[DFT-PBEsol] TaNbVC2N [No. 6]: mean separation ⟨d⟩ between nitrogen and its 5 closest neighbors = 2.095 Å, mean separation ⟨d⟩ between carbon and its 5 closest neighbors = 2.115 Å
[DFT-PBE] ordered Ta1.5Nb1.5C2N [No. 5]: mean separation ⟨d⟩ between nitrogen and its 5 closest neighbors = 2.180 Å, mean separation ⟨d⟩ between carbon and its 5 closest neighbors = 2.181 Å
[DFT-PBE] Ta3Nb3C5N [No. 5]: mean separation ⟨d⟩ between nitrogen and its 5 closest neighbors = 2.167 Å, mean separation ⟨d⟩ between carbon and its 5 closest neighbors = 2.193 Å